According to HSEsol, K3TaSe3S (No. 8) has a computed band-gap energy of 3.31 eV. According to DFT (PBEsol), Pt2CoAl3 (No. 123) has a density of states within about 0.2 eV of the Fermi energy of 0.529 states/eV per atom. According to HSE06 hybrid DFT, Ag3In2GaS6 (No. 12) (remark: doubtful: it includes the strain energy of another functional's geometry) has an energy of mixing ΔE_mix (reference states: AgGaS2 and AgInS2, both in space group R-3m) of 8.219 meV atom⁻¹. At the r2SCAN+D3(BJ) level, CaBiO2Cl (No. 11) shows a formation energy from the elements of -2.28 eV atom⁻¹. According to DFT (PBEsol), Mg2ScZrAu2Cu2 (No. 115) has a bulk elastic modulus of 108 GPa. At the DFT (PBEsol) level, Cu3Sc3SiSe8 (No. 81) shows a G_Hill of 5.05 GPa, a VRH Young's modulus of 14.65 GPa, an elastic constant C11 of 62.85 GPa, an elastic constant C12 of 37.70 GPa and an elastic constant C13 of 49.77 GPa. According to r2SCAN+D3(BJ), TeI3 (No. 8) (remark: without LO-TO splitting) has a highest phonon wavenumber at q = 0 (without LO–TO splitting) of 179 1/cm. At the DFT (PBEsol) level, Ag2InGaS4 (I-4) shows a lowest ω_opt(Γ) (< 0 if imaginary) of 33.64 1/cm. According to DFT (PBEsol), Ba3PCl3 (No. 221) (remark: without LO-TO splitting) has a highest phonon wavenumber at q = 0 (without LO–TO splitting) of 164 1/cm. At the r2SCAN meta-GGA level, SnHfSi2O7 (No. 5) shows an electron band mass of 1.13 m_e. At the DFT (PBEsol) level, YScCSe (P-6m2) shows a cell volume per atom of 17.7 Å³/atom. According to r2SCAN meta-GGA, BaHgSe2 (Amm2) (+2% uniaxial strain along [100]) has a total energy per atom referenced to zero strain of 1.988 meV atom⁻¹ and a tension-positive uniaxial stress of 1.001 GPa.